Calculated properties

Within DFT (r2SCAN), the substitutional Co-Co pair on Cu sites in Cu in Fm-3m (108-site supercell, 2.52 Å apart on lattice sites 2.53 Å apart, 4 shared host neighbours, parallel moments) (remark: not checked against measurements; a lower filling of the d orbitals may be missing) is found to have an energy of another magnetic state above this one (with antiparallel moments) of 0.050 eV.